First-principles data

Ni incorporated on the La sublattice in hexagonal La₂O₃ (total magnetization (μB): 1 for q = -2, 0 for q = -3) was studied in DD-r2SCAN (remark: it has rearranged away from the named sites; a lower electronic state was found; the host also self-traps holes; such values missed their lab check), where its vertical photoluminescence energy for hole capture at charge -3 equals 3.95 eV. Within HSE06, Cr on Si's site in Si2N2O in Cmc21 (net spin 2 μB at charge 0 and 3 μB at charge -1) (remark: such energies were too low in their lab check) is found to have an E_em^vert (e⁻ capture, initial q = 0) of 2.15 eV, an E_abs for electron photoemission to the conduction band from q = -1 (vertical) of 4.45 eV, a vertical photoluminescence energy for hole capture at charge -1 of 2.15 eV and a vertical photoionization energy for hole emission from charge state 0 of 4.45 eV. Within r2SCAN, the Zr vacancy in zircon (ZrSiO₄) (total magnetization (μB): 1 for q = -1, 0 for q = -2) (remark: one charge is never the lowest (negative U); such energies were too low in their lab check) is found to have an E_em^vert (e⁻ capture, initial q = -1) of 3.37 eV and a vertical photoionization energy for hole emission from charge state -1 of 1.87 eV. Within DD-r2SCAN, Cl incorporated on the N sublattice in w-AlN (total magnetization (μB): 0 for q = 0, 1 for q = -1) (remark: such values missed their lab check) is found to have an E_em^vert (e⁻ capture, initial q = 0) of 0.07 eV, an E_abs for electron photoemission to the conduction band from q = -1 (vertical) of 1.61 eV, a vertical photoluminescence energy for hole capture at charge -1 of 5.03 eV and a vertical photoionization energy for hole emission from charge state 0 of 6.58 eV. The N-vacancy pair (N_C–V_C) in 4H-SiC (hexagonal and quasi-cubic C sites, net spin 0 μB at charge +1 and 1 μB at charge 0, metastable configuration at charge 0) was studied in HISS (remark: such values missed their lab check), where its E_em^vert (e⁻ capture, initial q = +1) equals 0.45 eV, its E_abs for electron photoemission to the conduction band from q = 0 (vertical) equals 1.90 eV, its vertical photoluminescence energy for hole capture at charge 0 equals 1.78 eV and its vertical photoionization energy for hole emission from charge state +1 equals 3.23 eV. Within DD-r2SCAN, Sn on Ga's site next to a vacancy of O in beta-Ga2O3 in C2/m (on the Ga site with 4 O neighbours at a mean 1.84 Å and the O site with 3 Ga neighbours at a mean 1.91 Å, net spin 1 μB at charge +2 and 0 μB at charge +1, in a metastable form at charge +2) (remark: one charge is never the lowest (negative U); the pair isn't bound at some charges; the host also self-traps holes; such values missed their lab check) is found to have a vertical photoluminescence energy for hole capture at charge +1 of 0.84 eV and a vertical photoionization energy for hole emission from charge state +2 of 2.99 eV. Within HISS, Te incorporated on the O sublattice in bixbyite In₂O₃ (total magnetization (μB): 1 for q = +1, 0 for q = 0) (remark: one charge is never the lowest (negative U); the host also self-traps holes; such values missed their lab check) is found to have a vertical photoluminescence energy for hole capture at charge 0 of 1.28 eV. Within HSE06, the Sn-vacancy pair (Sn_Ga–V_In) in InGaZnO₄ in P2/m, #10 (with an ordered cation distribution, In sublattice site surrounded by 6 O at 2.19 Å on average, net spin moment 2 μB when the charge is 0 and 1 μB when it is -1) (remark: one charge is never the lowest (negative U); the same atoms are lower as another defect; such energies were too low in their lab check) is found to have an E_em^vert (e⁻ capture, initial q = 0) of 0.81 eV, an E_abs for electron photoemission to the conduction band from q = -1 (vertical) of 2.96 eV, a vertical photoluminescence energy for hole capture at charge -1 of 0.05 eV and a vertical photoionization energy for hole emission from charge state 0 of 2.21 eV. The Ca-Cd pair (Ca_Ga–Cd_Ga) in alpha-GaN (total magnetization (μB): 1 for q = +1, 0 for q = 0) was studied in HISS (remark: the spin is unsure; may be a broken-symmetry spin state; such values missed their lab check), where its E_em^vert (e⁻ capture, initial q = +1) equals 3.17 eV and its vertical photoionization energy for hole emission from charge state +1 equals 0.89 eV. Tc incorporated on the Ti sublattice in rutile (TiO₂) (total magnetization (μB): 1 for q = +2, 2 for q = +1) was studied in HISS (remark: depends on the cell's size; the host also self-traps holes; such values missed their lab check), where its vertical photoluminescence energy for hole capture at charge +1 equals 0.49 eV and its vertical photoionization energy for hole emission from charge state +2 equals 2.59 eV. The Y-vacancy pair (Y_Al–V_O) in α-Al₂O₃ in R3̄c, #167 (total magnetic moment 0 μB for q = +2 and 1 μB for q = +1, metastable configuration at q = +1) was studied in r2SCAN (remark: such energies were too low in their lab check), where its E_em^vert (e⁻ capture, initial q = +2) equals 2.80 eV, its E_abs for electron photoemission to the conduction band from q = +1 (vertical) equals 5.65 eV, its vertical photoluminescence energy for hole capture at charge +1 equals 1.50 eV and its vertical photoionization energy for hole emission from charge state +2 equals 4.35 eV. The O-vacancy pair (O_N–V_N) in β-Si₃N₄ in P6₃/m, #176 (on N bonded to 3 Si at 1.73 Å on average and N bonded to 3 Si at 1.74 Å on average, magnetization 1 μB per cell at charge -1 and 0 μB per cell at charge -2) was studied in DD-r2SCAN (remark: such values missed their lab check), where its E_em^vert (e⁻ capture, initial q = -1) equals 1.20 eV, its E_abs for electron photoemission to the conduction band from q = -2 (vertical) equals 3.09 eV, its vertical photoluminescence energy for hole capture at charge -2 equals 3.86 eV and its vertical photoionization energy for hole emission from charge state -1 equals 5.75 eV.